First-principles data

* SnSSe (S-Sn-Se from the bottom) on GaSe bilayer in AbbA AcB stacking, anion positions in capital letters, lowest plane first, strained to remove the lattice mismatch: HSE06-D3(BJ) on r2SCAN+rVV10 geometries (remark: not checked against measurements; sensitive to the layer spacing, which this method didn't relax) energy relative to AbbA BaC stacking 112.58 meV per unit cell
* HfSSe (Se-Hf-S from the bottom) on GaSe bilayer in AbbA AcB stacking, anion positions in capital letters, lowest plane first, strained to remove the lattice mismatch: HSE06-D3(BJ) on r2SCAN+rVV10 geometries (remark: not checked against measurements; sensitive to the layer spacing, which this method didn't relax) energy relative to AbbA BaC stacking 98.72 meV per unit cell
* an antiparallel bilayer of CdI2-type ZnCl2 on GaS with its upper layer shifted 7/12 of the cell's long diagonal from AbbA AcB stacking, sites lettered from the bottom, anions in capitals, strained to a common lattice, AbbA BaC is at 1/3: r2SCAN+rVV10 (remark: not checked against measurements) energy relative to AbbA BaC stacking 7.84 meV per unit cell, interlayer spacing between the facing atomic planes 3.209 Å, electrostatic potential step (vacuum above minus below) 73.2 mV
* a bilayer of ZrSSe (Se-Zr-S from the bottom) on GaSe in AbbA AcB stacking, sites lettered from the bottom, anions in capitals, strained to a common lattice: r2SCAN+rVV10 (remark: not checked against measurements) energy relative to AbbA BaC stacking 62.57 meV per unit cell, interlayer spacing between the facing atomic planes 3.814 Å, electrostatic potential step (vacuum above minus below) -52.5 mV
* antiparallel MgBr2/GaSe heterobilayer with AbbA AcB stacking (MgBr2 on top), anion positions in capital letters, lowest plane first, strained to remove the lattice mismatch: HSE06-D3(BJ) on r2SCAN+rVV10 geometries (remark: not checked against measurements; sensitive to the layer spacing, which this method didn't relax) energy relative to AbbA BaC stacking 78.86 meV per unit cell